Computed values

crystal, symmetry, theory, remark, energy of mixing from Al2Te3 and Al2S3 in the Cc structure [meV/atom]
Al4TeS5, P1, r²SCAN+D3(BJ), doubtful: it includes the strain energy of another functional's geometry, 29.64